First-principles data

Formula; Theory; Remark; Result
Te52S43Ge5 glass; r2SCAN+rVV10; a learned potential made the glass; density d 4.44 g/cm^3
Si0.82Zr0.18O0.49N glass; r2SCAN+rVV10; a learned potential made the glass; density d 3.43 g/cm^3
amorphous Ni49Fe40Hf11; r²SCAN; a learned potential made the glass; density d 9.50 g/cm^3
amorphous Si66Al22Y12 oxynitride with 11% N; a learned potential; -; "volumetric mass density 2.798 g/cm^3; number density n 73.679 atoms/nm³; average cation coordination 4.320"
amorphous Sn62In38 oxide; r2SCAN+rVV10; a learned potential made the glass; density d 6.74 g/cm^3
Te46Ga27Si19Sb8 glass; r2SCAN+rVV10; a learned potential made the glass; density d 5.01 g/cm^3
amorphous Sn45Si29Ga26 oxide; r2SCAN+rVV10; a learned potential made the glass; density d 4.83 g/cm^3
amorphous Sn52Ga24Zn24 oxide; r2SCAN+rVV10; a learned potential made the glass; "volumetric mass density 6.163 g/cm^3; elastic modulus 122.949 GPa; average cation CN 5.226; mean bond length ⟨d⟩ 2.022 angstrom; E_form -1.775 eV per atom"